DFT results

| formula | symmetry | method | remark | result |
|---|---|---|---|---|
| Cd2MgSeTe2 | Imm2 | DFT (r2SCAN) | - | hole effective mass (harmonic mean over directions) 0.315 mₑ |
| Br6F3LuY2 | C2/m | rVV10 | doubtful | hole effective mass (harmonic mean over directions) 1.693 mₑ |
| Ca4N2ClI | R-3m | GAM | - | hole effective mass (harmonic mean over directions) 0.768 mₑ; Hill-averaged shear modulus G_H 31.54 GPa; E_VRH 78.38 GPa; elastic stiffness constant C11 108.8 GPa; elastic stiffness constant C12 34.93 GPa |
| Mg2HgZnS4 | R3m | DFT (PBEsol) | - | hole effective mass (harmonic mean over directions) 0.408 mₑ; Hill-averaged shear modulus G_H 19.42 GPa; E_VRH 52.74 GPa; elastic stiffness constant C11 92.05 GPa; elastic stiffness constant C12 46.20 GPa |